Computed values

formula, space group, system, method, ionization potential [eV]
half-Heusler YNiSb(111) slab, -, "top layer Sb, then Ni, from the bulk band edges", hybrid DFT (HSE06), 5.1
VFe4AlSi2(10-11) slab, "R-3m, no. 166", "top layer Al, then Fe, from the bulk band edges", hybrid DFT (HSE06), 3.8
Cs2V5O13, I4mm, "(110) surface, ending in O over O, half a plane of Cs, V and 2 O, from the bulk band edges", hybrid DFT (HSE06), 6.7
potassium orthogermanate(101) slab, "P-1, no. 2", "top layer K, then K and 2 O, from the bulk band edges", hybrid DFT (HSE06), 3.5
rhombohedral double perovskite Ba2BiSbO6(10-11) slab, -, "top layer half a plane of Bi, then O, from the bulk band edges", DFT (r2SCAN), 3.5
Ge2Sb2Se5(0001) slab, "P-3m1, no. 164", "top layer Se, then Sb, from the bulk band edges", r2SCAN+rVV10, 4.9
Y3CoAlS7(10-10) slab, "P63, no. 173", "top layer half a plane of Co, then S, S, S, Y, Y, S, AlS, Y, S, S, S, S, Y, AlS, S, Y, Y, S, S, S and 2 Co, from the bulk band edges", hybrid DFT (HSE06), 6.4
KF·2H2O(100) slab, "Pmc21, no. 26", "top layer 0.5 F (out of FH2O), then H, from the bulk band edges", r2SCAN+rVV10, 7.3